We ran PBE+D3(BJ) on a sheet of SnSSe [P21/m] (3 layers) and found that its mean distance to the nearest neighbour is 2.631 Å, its height between the outermost atoms is 15.16 Å and its mean spacing of the layers is 5.965 Å.
We ran DFT-LDA on the (110) face of rocksalt CdO (6.8 Å film) and found that its work function is 5.04 eV.
We ran PET-OMAD-S (machine-learned potential) on In₅AlN₂Sb₄ [No. 6] and found that its shear modulus (Hill average) is 20.51 GPa, its Young's modulus (Hill average) is 54.88 GPa, its highest zone-centre vibration of the computed cell is 483.8 cm⁻¹, its Poisson's ratio (Hill average) is 0.338, its longitudinal speed of sound in a polycrystal is 3.740 km/s and its transverse speed of sound in a polycrystal is 1.851 km/s.
We ran WC on Ga2Sc2P3N [I4/mmm] (remark: doubtful: it includes the strain energy of another functional's geometry) and found that its energy of mixing from GaScN2 and GaScP2 in the P4/mmm structure is 55.01 meV/atom.
We ran DFT (r2SCAN) on the (11-20) face of AlBAs₂ [No. 160] (13.0 Å film) and found that its ionization potential is 4.99 eV.
We ran DFT (PBE) on Pt substituting for Co (next to 6 Co, 3 Mo and 3 W) in WMo3Co4 [P-6m2] (6.25% Pt) (remark: doubtful) and found that its density of states within about 0.4 eV of the Fermi level is 1.166 states/eV per atom, its spin polarisation near the Fermi level is -0.75 %, its net spin moment of the cell is 0.164 μB and its largest spin moment on one atom is 0.701 μB.
When the (010) face of CsRbCu₂O₄ [No. 38] (5.1 Å film) is calculated with rSCAN (remark: doubtful: it includes the strain energy of another functional's geometry), the surface energy is 0.18 J/m2.
We ran DFT (PBEsol) on the (001) surface of β-SnF2 [P212121] (12.4 Å film) (remark: doubtful: the cells may differ in a second way, such as a distortion that only some of them made, so their differences needn't come from the stated change) and found that its mean distance to the nearest neighbour is 2.089 Å, its distance between the film's outermost nuclei is 11.49 Å and its shortest distance between two atoms is 2.084 Å.
When Al4As3P [P-43m] is calculated with PBE+D3(BJ), the shear modulus (Hill average) is 42.19 GPa, the Young's modulus (Hill average) is 106.9 GPa, the highest zone-centre vibration of the computed cell is 401.4 cm⁻¹, the energy of mixing from AlAs and AlP in the F-43m structure is 5.381 meV/atom, the Poisson's ratio (Hill average) is 0.266 and the Vickers hardness (empirical estimate) is 6.371 GPa.
When the (11-20) face of Ba₂ScTaS₆ [No. 148] (10.6 Å film) is calculated with hybrid DFT (HSE06), the electron affinity is 4.71 eV.
We ran DFT (PBEsol) on CsTiICl₂ [No. 123] (remark: doubtful: the cell and its end members may not have kept one structure) and found that its energy of mixing from CsTiCl3 and CsTiI3 in the Pm-3m structure is 44.36 meV/atom.
We ran PET-MAD-S 1.6 (machine-learned potential) on Ti₂V₄TaNbSi₈ [No. 38] (remark: doubtful: it relaxed to a cell whose proportions differ from the given one's by over 8%) and found that its bulk modulus is 157 GPa.
We ran RPBE on a (001)-oriented film of Fe (about 7 Å thick, with Ti for the outermost Fe) and found that its density of states within about 0.2 eV of the Fermi level is 1.193 states/eV per atom, its spin polarisation near the Fermi level is 14.74 % and its largest spin moment on one atom is 2.779 μB.
When a neutral Si monovacancy (V_Si) in SiGe [No. 45] (32-atom cell, Si-rich) is calculated with DFT (PBEsol), the formation energy is 1.19 eV.
When the (10-10) face of hexagonal close-packed Ru (11.6 Å film) is calculated with DFT-LDA, the surface energy is 3.59 J/m2.
When a (11-20)-oriented film of GeTe (about 10 Å thick) is calculated with RPBE, the computed smallest direct gap is 0.606 eV.